MnSb2O4 (space group P42/mbc), (110) surface, ending in O over Sb and O; r2SCAN+U; filled surface states above valence top: 0.44 eV; tensile surface stress averaged over directions: 0.3 N/m
calciotantite (Ta4CaO11), (10-10) facet, terminated by 2 O over 2 O and 2 Ta; DFT (r2SCAN); filled surface states above valence top: 0.54 eV; tensile surface stress averaged over directions: 2.3 N/m
orthorhombic dialuminium titanium pentaoxide (space group No. 36), (100) facet, terminated by Al2TiO5 over Al2TiO5; DFT (r2SCAN); filled surface states above valence top: 0.42 eV; tensile surface stress averaged over directions: 2.7 N/m
rhombohedral Sr6ScGaB6O18 (space group No. 148), (31-42) facet, terminated by 2 O over Sr2B3O4; DFT (r2SCAN); filled surface states above valence top: 1.53 eV; empty surface states below conduction bottom: 1.11 eV; tensile surface stress averaged over directions: 0.3 N/m
monoclinic La2Si3O9 (space group No. 12), (001) facet, terminated by half a layer of O over 2 O and Si; DFT (r2SCAN); filled surface states above valence top: 0.54 eV; empty surface states below conduction bottom: 0.18 eV; tensile surface stress averaged over directions: 1.8 N/m
orthorhombic yttrium orthoscandate (space group No. 73), (111) facet, terminated by O over 2 O; DFT (r2SCAN); filled surface states above valence top: 0.39 eV; empty surface states below conduction bottom: 0.28 eV; tensile surface stress averaged over directions: 0.9 N/m
monoclinic Mo2Zn3O9 (space group No. 11), (010) facet, terminated by half a layer of Zn over 2 O; DFT (r2SCAN); filled surface states above valence top: 0.17 eV; empty surface states below conduction bottom: 0.34 eV; tensile surface stress averaged over directions: 0.2 N/m
monoclinic C4H8Cl2NpO3 (space group No. 15), (001) facet, terminated by HCl over H; r2SCAN+rVV10; filled surface states above valence top: 0.38 eV; tensile surface stress averaged over directions: 0.1 N/m